Compound; System; Functional; Remark; Defect level (+1/0) above EV of a-InGa₃Zn₂O₈ [eV]
oxygen vacancy near the a-Al₂O₃/a-InGa₃Zn₂O₈ interface; z = 0.7 Å into a-Al₂O₃ (z = 0 at interface 1), bonding neighbors: 3 Al; r2SCAN; "one site in one model; one charge is only metastable; the same calculation in HSE06 missed its lab check"; 2.55